1. Ni5S8 (F-43m): PBEsol theoretical E_g 0.00 eV
2. Ag2BeSnTe4 (I-42m): HSE06 p-type Fermi surface complexity factor calculated with the HSE06 hybrid functional 0.7, HSE06 hole effective mass along the lightest direction 0.14 m₀, HSE06 hole effective mass along the heaviest direction 0.49 m₀, smallest HSE06 direct gap between the top two valence bands near the band edge 0.18 eV, assured N_v*K* for holes (HSE06) 0.7, assured hole DOS mass m_dh calculated with the HSE06 hybrid functional 0.15 m₀
3. CsCu4S3 (P4/mmm): r2SCAN mean atomic volume 18.9 A^3/atom
4. (001)-oriented Mn6FeSnN2 surface (P4/mmm): r2SCAN (remark: on the Mn2N side of (001), next to Fe and Mn) final-state energy for H2 dissociation onto adjacent sites (r2SCAN) -0.44 eV
5. ThAl2 (P6/mmm): RPA on RPBE's orbitals, for r²SCAN's lowest face surface energy in the random phase approximation 1.56 J m-2
6. BaZn2O3 (Immm): r2SCAN mass density 6.59 g/cm^3, energy relative to the most stable decomposition products 23 meV/atom, cohesive energy (E_coh) 4.28 eV per atom
7. (110)-oriented Li4C3 surface (C2/m): r2SCAN surface energy γ 0.61 J m-2
8. Tl2SrO4 (Pnma): r2SCAN formation energy from the elements -1.49 eV per atom
9. Cs2InCl5 (Pnma): r²SCAN+rVV10 mean atomic volume 31.1 A^3/atom
10. YGe3 (Cmcm): PBEsol mean atomic volume 20.0 A^3/atom
11. BaZn2Sb2 (Pnma): r²SCAN+rVV10 mean atomic volume 27.4 A^3/atom
12. hafnium germanate (I41/a), vanadium at the Hf position: the study of a defect (r²SCAN, against HSE06's band edges) defect formation energy for a midgap Fermi level, minimized over the allowed atomic chemical potentials 1.54 eV
13. TiGe2O6 (P42/mnm): r²SCAN+rVV10 compression modulus 252 GPa
14. GaAl2N3 (Cm): HSE06 formation energy from the elements -1.19 eV per atom
15. (10-11)-oriented Ta6Ga5 surface (P63/mmc): r2SCAN surface energy γ 2.14 J m-2
16. (20-21)-oriented ScRh3Si2 surface (P6/mmm): r2SCAN (remark: perhaps lowered by a distortion) surface energy γ 1.69 J m-2